Simulation summary

PET-OMat-S (machine-learned potential) predicts that tetragonal Ba2CuMoSe6 (I4/m) has a bulk modulus B_0 of 45 GPa.
DFT-PBE predicts that FeSi-type RuSi (P213) (remark: without LO-TO splitting) has a highest-frequency Γ mode without LO–TO splitting of 434 cm-1.
hybrid DFT (HSE06) predicts that rock-salt zirconium(II) oxide (Fm-3m) has a calculated energy gap of 0.00 eV.
LAK gives trigonal PdIr3Si2 (P-3m1) (at a pressure of 3 GPa) a calculated energy gap of 0.00 eV.
DFT-PBEsol predicts that monoclinic CoPd2Ni3 (C2) (uniaxially strained by -2% along [001]) has a net spin moment of 0.74 μB per atom.
DFT (r2SCAN) predicts that rhombohedral AgNi2Sb (R-3m) (at a pressure of 4.5 GPa) has a density of electronic states g(E) within roughly 0.2 eV on either side of the Fermi level of 0.478 states/eV per atom.
GFN1-xTB (tight binding) gives tetragonal In4P2AsSb (P-4m2) an energy relative to the Pmm2 ordering of -11.85 meV/atom.
GW (G0W0@PBE) gives orthorhombic NaAuClI (Pmm2) a calculated minimum direct band gap of 2.327 eV.
DFT-PBE gives RbLi4La (P6/mmm) (-3% uniaxial strain along [0001], other dimensions held) a calculated energy gap of 0.00 eV.
PBE+D3(BJ) gives monoclinic HfNbSn2Se8 (Cm) a mean atomic volume of 24.5 Å^3/atom.
GW (G0W0@PBE) gives Li4InVO6 (Cm) (+0.5% biaxial strain in the (001) plane) a calculated energy gap of 5.14 eV.
DFT (r2SCAN) gives Zr2AlC MAX phase (P63/mmc) (-3% biaxial strain in the (0001) plane, other dimensions held) a density of electronic states g(E) within roughly 0.2 eV on either side of the Fermi level of 0.338 states/eV per atom, a total energy per atom referenced to zero strain of 35.33 meV/atom and a mean in-plane stress σ_∥ (positive = tensile) of -11.47 GPa.